* Zn3P2O8 (P-1): r2SCAN Debye temperature from elastic constants 450.6 K
* Y4NO3 (Pm-3m): r2SCAN volume per atom 14 A^3/atom
* Sr2NbN3 (C2/c), +2% (001) biaxial strain, out-of-plane dimension fixed: M08-HX computed Eg (direct) 5.739 eV
* TaNb2Si2 (P4/mbm), biaxially strained by -0.8% in the (110) plane: TM DOS near EF (about ±0.2 eV) 0.607 states/eV per atom
* ZrBi (P213): vdW-DF-cx DOS near EF (about ±0.2 eV) 0.484 states/eV per atom
* TaNb2Mo3 (I4/mmm), I4/mmm ordering, 67% unlike pairs: PET-OMat-S (machine-learned potential) arithmetic mean of the Voigt and Reuss shear moduli 56.52 GPa, Young's modulus (Voigt–Reuss–Hill average) 155.9 GPa, maximum zone-centre phonon frequency ω_max of the modelled cell 244.5 1/cm, energy relative to the P4/mmm ordering 0.927 meV per atom, polycrystalline Poisson's ratio ν (Hill average) 0.379, polycrystalline longitudinal elastic wave velocity vl 5.207 km s⁻¹
* Nb3VO10 (P1), +1.6% biaxial strain in the (001) plane: r2SCAN E(ε) − E(0) 3.513 meV per atom, average in-plane stress (σxx + σyy)/2 (tensile > 0) 3.307 GPa
* CdClI (C2/m): vdW-DF2 (remark: doubtful) direction-averaged hole mass mh (harmonic mean) 1.009 mₑ
* Pb3Mg2Se2Te3 (Immm): PBEsol CBM effective mass 0.27 mₑ
* CrO (P-62m): TASK (remark: not the ground state) net magnetic moment μ 1.9 Bohr magnetons per atom
* Fe2Co2Si (R-3m): LDA formation energy per atom -0.3 eV atom⁻¹
* Ti5ZnGe2 (I4/mmm): SevenNet-0 (machine-learned potential) bulk modulus K 125 GPa
* BaSr2MgP2O (I4mm): MACE-MPA-0 (machine-learned potential) (remark: without LO-TO splitting) maximum zone-center phonon frequency (no LO-TO splitting) 318 1/cm
* Sr4Mg4SnGe3 (Pm): HSE06 computed Eg (direct) 0.384 eV
* Pb3CdSe4 (P4/mmm), +2% (100) biaxial strain, out-of-plane dimension fixed: HSE06 computed Eg 0.6 eV
* Lu2CN2O2 (P63/mmc): MACE-MPA-0 (machine-learned potential) lowest q = 0 optical phonon frequency ν_opt (minus sign if imaginary) 32.00 1/cm
* MgCdGe2P3As (P1): r2SCAN E_onset (α = 10 μm⁻¹) 2.163 eV, reflectance (589 nm) 38.22 %, real refractive index (589 nm) 4.214, imaginary part of the refractive index at 589 nm 0.314, real refractive index (193 nm) 1.596, imaginary part of the refractive index at 193 nm 2.385
* Ga2AlAs3 (Cmc21), Cmc21 order with 33% unlike pairs: HSE06 computed Eg 1.7 eV
* Cd2Pb3SnS6 (P3m1), in the Mg2Pb3SnS6 lattice: HSE06 computed Eg (direct) 0.821 eV
* Ta8W (I4/mmm): PBEsol computed Eg 0.0 eV
* Co3Si (P63/mmc), under uniaxial strain of +1.5% in the [1-100] direction: r2SCAN DOS near EF (about ±0.2 eV) 0.925 states/eV per atom, E(ε) − E(0) 2.735 meV per atom, uniaxial stress (+ tensile, − compressive) 5.666 GPa
* BaSr4Ca (Amm2): r2SCAN volume per atom 56 A^3/atom
* CuZnGa2 (Cmcm), -1% biaxial strain in the (010) plane: HSE12+SOC DOS near EF (about ±0.2 eV) 0.229 states/eV per atom, E(ε) − E(0) 1.895 meV per atom, average in-plane stress (σxx + σyy)/2 (tensile > 0) -1.622 GPa
* C6H6N2O2Se (P-1): r2SCAN+D3(BJ) volume per atom 11 A^3/atom